Calculated properties

[RPBE//rev-vdW-DF2] SiH2Cl2* → SiH2Cl* + Cl*, Co/Si-terminated CoSi(100), 0.6 iPr-dad nm⁻² precoverage, 1.56 nm² cell, iPr-dad: 1,4-diisopropyl-1,4-diazabutadiene (remark: the barrier may be far too high, as the path may not begin at the reactant's lowest pose): reverse activation barrier from the separately adsorbed products = 0.59 eV, transition-state energy referenced to the vapour-phase reactant = -0.19 eV
[optB88-vdW//rev-vdW-DF2] reaction H2* → 2 H* on Ru(10-15) precovered with 1.8 dmpd per nm², 1.69 nm² cell, dmpd: 2,4-dimethylpentadienyl (remark: the same calculation in rev-vdW-DF2 missed its lab check on clean surfaces' barriers): reverse activation barrier from the separately adsorbed products = 0.87 eV
[rev-vdW-DF2] reaction Ir(cyclo[CCH2CH2CHCHCH2CH2CH])(MeCp)* → Ir(MeCp)* + cyclo[CCH2CH2CHCHCH2CH2CH]* on Ir(111) precovered with 3.7 N per nm², lateral cell area: 1.61 nm² (remark: this method missed its lab check on clean surfaces' barriers; DFT didn't follow the whole path): reverse activation barrier from the separately adsorbed products = 2.21 eV